Calculated properties

At the r²SCAN+U level, NiHgO2 [R-3m] shows a volume of 12.9 Å³/atom.

At the r²SCAN level, Rh3ScLa2As4 [P-4m2] shows a volume of 19.7 Å³/atom.

According to r²SCAN, Ga2CuMn [P4/mmm] has a volume of 13.5 Å³/atom.

At the r²SCAN level, Sn3Pt4Sr2Ge [P-4m2] shows a volume of 22.4 Å³/atom.

At the r²SCAN level, SrC6 [P63/mmc] shows a volume of 11.4 Å³/atom.

According to r²SCAN+rVV10, PbNa2I4 [Cmmm] has a volume of 37.4 Å³/atom.

At the r²SCAN level, CdPuO6H2 [P1] shows a volume of 12.6 Å³/atom.

According to r²SCAN, RuFe3Nb2 [P6_3/mmc] has a volume of 14.1 Å³/atom.

At the r²SCAN+rVV10 level, Fr2SnI6 [Fm-3m] shows a volume of 44.3 Å³/atom.

At the r²SCAN level, Sc2Ni3B6 [Cmmm] shows a volume of 9.6 Å³/atom.

According to r²SCAN, PtPd6V2 [C2/m] has a volume of 14.6 Å³/atom.

At the r²SCAN+rVV10 level, Y4CaTe5 [I4/m] shows a volume of 29.3 Å³/atom.